Calculations on intermetallic YZn₂Ga₂ (I4/mmm, No. 139) with PBEsol yield a G_VRH of 43.47 GPa, a VRH Young's modulus of 111.9 GPa, an elastic stiffness c11 of 131.9 GPa, an elastic stiffness c12 of 55.10 GPa, an elastic stiffness c13 of 69.56 GPa and an elastic stiffness c33 of 138.2 GPa. Calculations on Ti₂TaP (titanium tantalum phosphide) (Cmcm, No. 63) with MACE-MPA-0 (machine-learned potential) yield a G_VRH of 73.67 GPa, a VRH Young's modulus of 194.9 GPa, a ν (Hill average) of 0.323, a speed of sound (longitudinal, polycrystalline) of 5.828 km/s, a transverse wave speed cT in a polycrystalline solid of 2.982 km/s and a θD^el of 399.6 K.